r2SCAN ΔSCF on r2SCAN+rVV10 geometries gives an F atom (bonded to C, and to Hf of the surface) of intact adsorbed hexafluoroacetylacetone (enol) on clean m-HfO₂(001) (adsorption density 0.95 nm⁻²) (remark: not checked against measurements; the surface is metastable, as it has a lower form; at best metastable, as a reacted form is lower; a bond of the surface opens) a core-level F 1s binding-energy shift relative to F bonded to C in gaseous Hhfac, a mean over 3 such atoms of -0.63 eV, an initial-state part of the F 1s shift (relative to F bonded to C in gaseous Hhfac, a mean over 3 such atoms) of 1.15 eV and a final-state (screening) part of the F 1s shift (relative to F bonded to C in gaseous Hhfac, a mean over 3 such atoms) of -1.78 eV.

r2SCAN ΔSCF on r2SCAN+rVV10 geometries gives an F atom (in F2HN, which has no bond to the surface; bonded to N; one of 2 alike) of reacted NF3 (split into F2HN (with H from the slab, with no bond to the surface) and F (on Si)) on H-terminated Si(110) (one H per top-layer Si atom) (adsorption density 0.80 nm⁻²) (remark: not checked against measurements; other products may be lower; less sure, as electrons probably drifted into a level that the hole pulls down) a F 1s binding energy minus that of F bonded to N in gaseous NF₃ of -2.55 eV and a core-hole screening part of the F 1s CLS relative to F bonded to N in an isolated NF₃ molecule of -1.34 eV.

PBEsol ΔSCF on r2SCAN+rVV10 geometries gives an F atom (bonded to C) of intact adsorbed CH2F2 on clean (0001)-oriented α-Al₂O₃ surface (adsorption density 0.73 nm⁻²) (remark: not checked against measurements) a F 1s binding energy minus that of F bonded to C in gaseous CH₂F₂ of 0.12 eV.